First-principles data

vdW-DF-C09 gives Ba₄Mg₄AlGa₃ (I4mm) (+1.5% uniaxial strain along [110]) a calculated band gap of 0.00 eV.

HSE06 predicts that anti-La2O3-type Mg₃N₂ (+3% biaxial strain in the (11-20) plane) has an ε_zz (z normal to the (11-20) plane) of -1.876 %.